{"formula": "ZnCoSnO4", "sg": "Imma", "xc": "r²SCAN+U", "averaged Zn self-IFC [N/m]": 145, "averaged Co self-IFC [N/m]": 193, "averaged Sn self-IFC [N/m]": 434, "averaged O self-IFC [N/m]": 206}
{"formula": "Hg2P3Cl", "sg": "C2/c", "xc": "r2SCAN", "averaged Hg self-IFC [N/m]": 92, "averaged P self-IFC [N/m]": 204, "averaged Cl self-IFC [N/m]": 30}
{"formula": "Mg2ZnP2", "sg": "P3m1", "xc": "r2SCAN", "averaged Mg self-IFC [N/m]": 84, "averaged Zn self-IFC [N/m]": 79, "averaged P self-IFC [N/m]": 131}
{"formula": "MnGaF5", "sg": "C2/c", "xc": "r²SCAN+U", "averaged Mn self-IFC [N/m]": 149, "averaged Ga self-IFC [N/m]": 379, "averaged F self-IFC [N/m]": 130}
{"formula": "C6H4Br2", "sg": "P21/c", "xc": "r²SCAN+rVV10", "averaged C self-IFC [N/m]": 734, "averaged H self-IFC [N/m]": 228, "averaged Br self-IFC [N/m]": 129}
{"formula": "PaPt5", "sg": "F-43m", "xc": "r2SCAN", "averaged Pa self-IFC [N/m]": 110, "averaged Pt self-IFC [N/m]": 195}
{"formula": "LaCuSe2", "sg": "P2/m", "xc": "r²SCAN+rVV10", "averaged La self-IFC [N/m]": 126, "averaged Cu self-IFC [N/m]": 48, "averaged Se self-IFC [N/m]": 99}
{"formula": "LiCa4B3N6", "sg": "Im-3m", "xc": "r2SCAN", "averaged Li self-IFC [N/m]": 52, "averaged Ca self-IFC [N/m]": 106, "averaged B self-IFC [N/m]": 599, "averaged N self-IFC [N/m]": 360}